Calculated properties

Calculations on In2Al3PAs4 (Cm) with PBE yield an average volume per atom of 25.2 Å^3/atom.